SrPtIn4 (Cmcm, no. 63), r2SCAN-relaxed structure, a < c < b
functional: GGA-PBEsol
mean Fermi velocity vF: 8.09 ×10⁵ m/s